Calculated properties

optB88-vdW//rev-vdW-DF2 run on Ru(CH3C(O)CHC(CH2)O)(acac)(CO)2 adsorbed on Ru(10-11), acac: acetylacetonate (remark: the same calculation in rev-vdW-DF2 missed its lab check) finished: formation energy relative to Ru(s), CH4(g), H2O(g) and H2(g) = 9.22 eV
optB88-vdW//r²SCAN+rVV10 run on a-HfO2 with a surface OH coverage of 6.7 per nm², reaction O-H* + MoOF4 → O-MoOF3* + HF, slab cell with a surface area of 1.19 nm² (remark: not checked against measurements; one patch of a glass that a learned potential made) finished: reaction energy to the adsorbed products, relative to the separated reactants = -1.30 eV, overall energy change of reaction from isolated reactants to isolated products = -0.63 eV, reaction energy between isolated reactants and isolated products, surface annealed = -1.31 eV, gaseous product desorption energy = 0.67 eV
r2SCAN run on an O vacancy in a stack of monoclinic HfO2(001) between TaN(001) electrodes, 7.6 Å from the electrode's outer plane at interface 1, in the monoclinic HfO2, at a site bonded to 3 Hf, 7.5×10¹³ per cm² (remark: one site in one model; not checked against measurements) finished: E_form (EF = electrode Fermi level, μ referenced to molecular O2) = 6.79 eV, O scavenging energy with the electrode interior taking up this site's O interstitially (negative = energy gain) = 4.49 eV, energy to transfer this site's O onto an already vacant N site of the electrode (negative if energetically favourable) = 4.08 eV, energy change on moving this site's O atom to the closer interface (negative if energetically favorable) = 0.43 eV
r2SCAN run on wurtzite ZnO in P63mc, hexagonal, vacancy-Cu pair (VZn–CuZn), lowest-energy state along the hop path (remark: a rival form or path lies close; the supercell may bias an open shell's anisotropy; not checked against measurements) finished: lowest principal value of the force dipole tensor at defect charge q = -2, Fermi level at the top of the valence band (positive when it dilates the crystal) = -2.1 eV, intermediate principal double-force moment of the defect (elastic dipole, positive = expansive), charge -2, Fermi level at the top of the valence band = -0.1 eV, largest principal value of the elastic dipole tensor in charge state -2 with the Fermi level at the VBM (positive for lattice expansion) = 0.8 eV
r²SCAN+rVV10 run on freestanding (-101)-oriented monoclinic ZrO2 (P21/c) thin film with a thickness of 8 cation layers, NH3 adsorbed on both faces, 3 per 35 Å² on each (remark: not checked against measurements; some molecules are loosely bound and turn easily; sensitive to the arrangement of H) finished: interlayer separation Δz between cation planes 1 and 2 (plane 1 on the higher-vacuum-level side) = 1.896 angstrom, interlayer separation Δz between cation planes 2 and 3 (plane 1 on the higher-vacuum-level side) = 2.037 angstrom, interlayer separation Δz between cation planes 3 and 4 (plane 1 on the higher-vacuum-level side) = 1.996 angstrom, interlayer separation Δz between cation planes 4 and 5 (plane 1 on the higher-vacuum-level side) = 1.987 angstrom, interlayer separation Δz between cation planes 5 and 6 (plane 1 on the higher-vacuum-level side) = 1.998 angstrom, interlayer separation Δz between cation planes 6 and 7 (plane 1 on the higher-vacuum-level side) = 2.012 angstrom
PBEsol ΔSCF on r²SCAN+rVV10 geometries run on clean TiN(100) slab, O atom (in CH3O2S; bonded to S, and to Ti of the surface; one of 2 alike) of reacted MeSO3H (split into CH3O2S (on Ti) and OH (on Ti)), adsorption density 0.86 nm⁻² (remark: its lab check passed, but had no case like this; other products may be lower) finished: Fermi-referenced O 1s XPS binding energy calibrated to a single measured peak = 532.14 eV
r²SCAN ΔSCF on HSE06 geometries run on SiO2 on (110)-oriented Si0.75Ge0.25 strained to match the silicon lattice, Si atom (bonded to 4 O at 1.61 to 1.63 Å; 5.5 Å into the amorphous SiO2 from the interface) in a stack (remark: atoms' shifts narrowly missed their lab check; one small model of the interface; the frozen core made Si's shifts 12% too large in test molecules; includes this model's interface dipole) finished: Si 2p XPS peak shift toward higher binding energy from the average position inside the Si0.75Ge0.25 = 3.98 eV
dielectric-dependent range-separated hybrid r²SCAN run on substitutional Se on the N site (Se_N) in freestanding monolayer h-BN (remark: such values missed their lab check) finished: (0/+1) charge transition level above the VBM = 4.32 eV, ε(+1/0) − E_vac = -3.52 eV, (-1/0) charge transition level above the VBM = 5.79 eV, ε(0/-1) − E_vac = -2.05 eV
ωB97M(2)//PBE0-D3(BJ) run on gas-phase reaction GeMe2(OH)2 → GeMe2(OH) + OH (remark: not checked against measurements) finished: BDE at 298 K = 457.2 kJ mol⁻¹
r²SCAN-D4//ωB97X-D3(BJ) run on gas-phase dissociative electron attachment e⁻ + SiH2(OMe) → SiH2⁻ + OCH3 (remark: not checked against measurements) finished: thermochemical threshold Eth(0 K) = 2.46 eV
r2SCAN run on Σ3 (111)[1-10] symmetric tilt CSL boundary in CsCl-type RhAl with Rh substituted by Ni, one impurity atom per 0.61 nm² (remark: not checked against measurements; the fracture surfaces are metastable) finished: Rice-Wang change in work of separation per solute atom, solute at its most stable site on either fracture surface (negative if embrittling) = -0.54 eV, areal change in separation energy caused by the solute, for the most favorable site on either fracture surface = -0.14 J/m2, surface segregation energy from a substitutional site in bulk RhAl, solute at its most stable site on either fracture surface (negative if bound) = -0.74 eV
B2GP-PLYP-D3(BJ)//ωB97X-D3(BJ) run on the gas-phase dissociative ionization e⁻ + GaCl(NMe3) → Ga(NMe3)⁺ + Cl + 2 e⁻ (remark: not checked against measurements) finished: thermochemical threshold Eth(0 K) = 9.46 eV
rev-vdW-DF2 run on Cl in place of one Ti atom 0.2 Å below the Si/Ti-terminated Ti5Si3(0001) surface, Cl relaxes off the site finished: Cl height above the topmost atoms of the clean surface = 1.46 angstrom, Cl displacement from the ideal lattice site = 2.26 angstrom, Cl–Ti nearest-neighbour distance = 2.43 angstrom, Cl Bader charge = -0.66 e, largest atomic displacement in the host lattice = 0.39 angstrom
rev-vdW-DF2 run on H-transfer step from adsorbed C2H5 to the Co(0001) surface, C2H5* → CH3CH* + H* finished: TS C···H distance (bond cleavage) = 1.62 angstrom, magnitude of the TS imaginary frequency with the slab atoms held fixed = 799 cm⁻¹, net Bader charge of the adsorbate at the transition state = -0.41 e, ZPE(TS) − ZPE(reactant state) = -0.12 eV
RPBE//rev-vdW-DF2 run on surface-bound TiCl3 on silicon-terminated C54-TiSi2(111) (remark: the same calculation in rev-vdW-DF2 missed its lab check on binding energies) finished: Gibbs adsorption energy within the harmonic approximation at 200 °C and 10 Pa = 0.42 eV, Gibbs adsorption energy within the harmonic approximation at 300 °C and 10 Pa = 0.68 eV, Gibbs adsorption energy within the harmonic approximation at 400 °C and 10 Pa = 0.93 eV
rev-vdW-DF2//r²SCAN+rVV10 run on bare W(110) surface, reaction HfCl4 → HfCl3* + Cl* at a full inhibitor layer of pyridine (bound by pyridine → C5H4N* + ½ H2; 4.7 per nm²), less one molecule per cell,, slab cell with a surface area of 1.48 nm² (remark: not checked against measurements; the inhibitors move aside, over an unknown barrier) finished: reaction energy to the adsorbed products, relative to the separated reactants = -0.97 eV
PBE0-D3(BJ) run on gas-phase reaction BiCl2I → BiCl2 + I finished: interatomic distance from bismuth to the iodine atom of the leaving ligand in the reactant = 2.782 angstrom, overall Wiberg-Mayer bond order between the leaving ligand and the rest of the complex = 0.98, relaxed bond force constant k_relaxed for the bond that dissociates = 141 N/m, Q_Bader(L), L = leaving ligand, reactant geometry = -0.34 e, ΔE_elec for dissociation into unrelaxed fragments = 244 kJ mol⁻¹
scalar-relativistic r²SCAN run on isolated system of one neutral carbon atom and one neutral argon atom, for the lowest-energy unrestricted determinant found finished: net number of unpaired spins at a separation of 0.8 Å = 2, net number of unpaired spins at a separation of 0.9 Å = 2, net number of unpaired spins at a separation of 1 Å = 2, net number of unpaired spins at a separation of 1.1 Å = 2, net number of unpaired spins at a separation of 1.2 Å = 2, net number of unpaired spins at a separation of 1.3 Å = 2
rev-vdW-DF2 run on cubic Mo3Al (2 1 0) surface in Pm-3n, cubic, outer planes as cut: Mo/AlMo4/Mo/Al at depths of 0.0/0.6/1.1/1.7 Å (remark: not checked against measurements) finished: vacuum work function = 4.6 eV
B2GP-PLYP-D3(BJ)//ωB97X-D3(BJ) run on gas-phase dissociative ionization e⁻ + TiCpH2 → TiH2⁺ (rearranged) + Cp + 2 e⁻ (remark: not checked against measurements) finished: thermochemical threshold Eth(0 K) = 11.05 eV
r²SCAN + one-dimensional multiphonon theory with HSE06 coupling run on zinc-blende GaAs in F-43m, P on Ga's site, net spin 0 μB at charge +2 and 1 μB at charge +1 (remark: from an extrapolated curve; other routes probably dominate; such values missed their lab check badly, and real capture can be far faster) finished: direct multiphonon-emission cross section for conduction-band electron capture at 300 K, q = +2 = 8.3e-16 cm²
LAK on r²SCAN geometries run on a-InGaZnO4 obtained at a quenching rate of 3 K ps⁻¹, Ga atom (bonded to 5 O; 2.29 Å from the defect) at an O vacancy holding one H (charge +1; as H on metal; the missing O was bonded to 2 Ga and 2 Zn; nearest metals Zn at 1.6 Å, Zn at 2.2 Å, Ga at 2.3 Å, Ga at 2.6 Å and Ga at 3.5 Å) (remark: such values missed their lab check; a learned potential made the glass) finished: gallium-71 quadrupolar coupling C_Q = -14.8 MHz
HSE06 run on orthorhombic LuNiGa2 in Cmcm, orthorhombic, structure optimized with r2SCAN, axes chosen so that b > c > a finished: ballistic-limit conductance per cross-sectional area, current crossing the (001) plane = 0.383 ×10¹⁵ S/m², ballistic-limit conductance per cross-sectional area, current crossing the (100) plane = 0.559 ×10¹⁵ S/m², ballistic-limit conductance per cross-sectional area, current crossing the (010) plane = 0.385 ×10¹⁵ S/m², ballistic-limit conductance per cross-sectional area, current crossing the (110) plane = 0.542 ×10¹⁵ S/m², ballistic-limit conductance per cross-sectional area, current crossing the (101) plane = 0.530 ×10¹⁵ S/m², ballistic-limit conductance per cross-sectional area, current crossing the (011) plane = 0.429 ×10¹⁵ S/m²
unimolecular rate theory on PBE0-D3(BJ) run on gaseous AlH(CH3)Br, 10 Pa in 100 Pa of N2 (remark: the same calculation in ωB97M-V missed its lab check on main-group rates) finished: log10 of the total unimolecular decomposition rate constant in s⁻¹ at 100 °C, one-step channels = -23.5, log10 of the total unimolecular decomposition rate constant in s⁻¹ at 200 °C, one-step channels = -15.7, log10 of the total unimolecular decomposition rate constant in s⁻¹ at 300 °C, one-step channels = -10.7, log10 of the total unimolecular decomposition rate constant in s⁻¹ at 400 °C, one-step channels = -7.1, thermal decomposition temperature, defined by k = 0.01 s⁻¹ for total one-step unimolecular decomposition = 620 °C